Simulation summary

formula & symmetry & theory & result \\
\hline
orthorhombic CsRb2CaBr5 & Immm, no. 71 & r2SCAN+rVV10 & volume 39.5 Å³ per atom \\
KBiP4O12 & P21/c & DFT (r2SCAN) & elastic constant (C11) 89.0 GPa; elastic constant (C12) 46.4 GPa; elastic constant (C13) 33.6 GPa; elastic constant (C22) 95.3 GPa; elastic constant (C23) 48.3 GPa; elastic constant (C33) 92.3 GPa \\